Task: estimate the DFT-LDA result for BaGaO₂F (space group P4/mmm).
Answer: G_Hill 88.90 GPa, E_VRH 223.3 GPa, elastic modulus C11 266.8 GPa, elastic modulus C12 137.7 GPa, elastic modulus C13 87.25 GPa and elastic modulus C33 228.1 GPa

Task: estimate the PET-OMat-S (machine-learned potential) result for La₄AlFe₃O₁₂ (space group Im3̄m).
Answer: G_Hill 94.99 GPa, E_VRH 203.1 GPa, ω_max(Γ) of the simulation cell 687.0 cm^-1, ν_VRH 0.069, isotropic aggregate V_P 5.596 km/s and v_t (polycrystal) 3.807 km/s

Task: estimate the RPBE result for BeGeAs₂ (space group R3m) (remark: doubtful).
Answer: G_Hill 45.02 GPa, E_VRH 108.1 GPa, elastic modulus C11 133.7 GPa, elastic modulus C12 30.57 GPa, elastic modulus C13 27.36 GPa and elastic modulus C33 107.9 GPa

Task: estimate the MACE-MPA-0 (machine-learned potential) result for La4ZrSi2O12 (space group R-3).
Answer: G_Hill 64.28 GPa, E_VRH 170.8 GPa, elastic modulus C11 296.9 GPa, elastic modulus C12 133.0 GPa, elastic modulus C13 105.2 GPa and elastic modulus C33 233.5 GPa

Q: What does PET-OMat-S (machine-learned potential) give for CoCu (space group C2/m)?
A: The G_Hill is 65.56 GPa and the E_VRH is 174.1 GPa.

Task: estimate the MACE-MPA-0 (machine-learned potential) result for ordered LiTa₀.₅Nb₀.₅O₃ (space group R3).
Answer: G_Hill 68.49 GPa, E_VRH 169.2 GPa, ΔE_mix vs. R3c LiTaO₃ and R3c LiNbO₃ -5.427 meV per atom, ν_VRH 0.235, isotropic aggregate V_P 5.836 km/s and v_t (polycrystal) 3.435 km/s

Task: estimate the GGA-PBEsol result for ordered InP₀.₅As₀.₂₅Sb₀.₂₅ (space group Cm) (remark: doubtful).
Answer: G_Hill 26.55 GPa, E_VRH 68.75 GPa, ν_VRH 0.295, hardness (Vickers, empirical estimate) 4.009 GPa, isotropic aggregate V_P 4.162 km/s and v_t (polycrystal) 2.244 km/s

Task: estimate the DFT-LDA result for ordered Sn₀.₅Ge₀.₅O₂ (space group Cmmm).
Answer: G_Hill 111.9 GPa and E_VRH 289.0 GPa

Q: What does revPBE+D3(BJ) give for AgSe3 (space group Im-3m)?
A: The G_Hill is 25.93 GPa, the E_VRH is 70.41 GPa, the elastic modulus C11 is 137.2 GPa, the elastic modulus C12 is 55.01 GPa, the elastic modulus C44 is 18.89 GPa and the ω_max(Γ) of the simulation cell is 181.2 cm^-1.

Q: What does r2SCAN+D3(BJ) give for ordered W₀.₅Mo₀.₅Se₀.₅S₁.₅ (space group P3m1)?
A: The G_Hill is 41.62 GPa, the E_VRH is 101.1 GPa, the ΔE_mix vs. P6̄m2 WMoSe₄ and P6̄m2 WMoS₄ is -0.774 meV per atom and the ν_VRH is 0.214.

Q: What does MACE-MPA-0 (machine-learned potential) give for CaMg₉Fe₂ (space group P6/mmm)?
A: The G_Hill is 20.13 GPa, the E_VRH is 50.80 GPa, the elastic modulus C11 is 72.97 GPa, the elastic modulus C12 is 20.58 GPa, the elastic modulus C13 is 24.10 GPa and the elastic modulus C33 is 43.72 GPa.

Q: What does SevenNet-0 (machine-learned potential) give for Au₂CuSn₃ (space group P3̄m1)?
A: The G_Hill is 11.98 GPa, the E_VRH is 34.06 GPa, the elastic modulus C11 is 84.96 GPa, the elastic modulus C12 is 69.62 GPa, the elastic modulus C13 is 61.74 GPa and the elastic modulus C33 is 97.18 GPa.